| Crystal | Symmetry | Functional | Harmonic mean of the directional hole effective masses [m_e] |
|---|---|---|---|
| Al$_{4}$P$_{3}$As | Cm | PBE+D3 | 0.323 |